compound & space group & case & method & result & measured \\
\hline
Pb4TeS3 & Pm-3m & - & DFT-PBEsol & density 7.886 g/cm3; average nearest-neighbor distance ⟨dNN⟩ 3.026 Å; cell length a 6.052 Å; average distance from Te to its 6 nearest neighbors 3.026 Å; average distance from S to its 6 nearest neighbors 3.026 Å & - \\
BeCl2 & P3121 & - & DFT-PBEsol & density 2.159 g/cm3; average nearest-neighbor distance ⟨dNN⟩ 2.025 Å; cell length a 5.714 Å; lattice parameter c 6.522 Å; mean Cl-site bond distance (CN = 2) 2.031 Å & BeCl2 (α' (metastable, orthorhombic body-centred, SiS2 type), Ibam): density = 1.899 g/cm³ \\
HfNbC2 & P4/nmm & 2 + 2 superlattice & DFT-PBEsol & density 10.58 g/cm3; average nearest-neighbor distance ⟨dNN⟩ 2.232 Å; cell length a 3.204 Å; lattice parameter c 9.035 Å; average distance from Hf to its 6 nearest neighbors 2.274 Å; average distance from Nb to its 6 nearest neighbors 2.252 Å & - \\
Sn₃PbO₈ & Immm & - & DFT-PBEsol & density 7.545 g/cm3; average nearest-neighbor distance ⟨dNN⟩ 2.078 Å; cell length a 6.530 Å; unit-cell parameter b 6.816 Å; lattice parameter c 6.837 Å; average distance from Pb to its 6 nearest neighbors 2.157 Å & - \\
TaVC₂ & P3̄m1 & - & DFT-PBEsol & density 10.24 g/cm3; average nearest-neighbor distance ⟨dNN⟩ 2.158 Å; cell length a 3.009 Å; lattice parameter c 5.294 Å; mean Ta-site bond distance (CN = 6) 2.238 Å & - \\
AgCuRu & P3m1 & - & DFT-PBEsol & density 10.89 g/cm3; average nearest-neighbor distance ⟨dNN⟩ 2.614 Å; cell length a 2.681 Å; lattice parameter c 6.673 Å; mean Ru-site bond distance (CN = 12) 2.698 Å & - \\
CdS & P6₃/mmc & - & DFT-PBEsol & density 5.973 g/cm3; average nearest-neighbor distance ⟨dNN⟩ 2.719 Å; cell length a 3.815 Å; lattice parameter c 6.374 Å; minimum distance from Cd to any other atom 2.719 Å & CdS (P63mc): density = 4.8 g/cm³ (Ag-activated scintillator) \\
antifluorite Na₂Se & Fm3̄m & ε_biax = +3% in the (001) plane & DFT-PBEsol & density 2.556 g/cm3; average nearest-neighbor distance ⟨dNN⟩ 2.978 Å; d_min(Na–first shell) 2.978 Å; maximum distance from Na to its first-shell neighbors 2.978 Å; lattice strain Δd/d0 of the (001) planes -1.841 % & unstrained Na2Se (Fm-3m): density = 2.625 g/cm³ (283 K) \\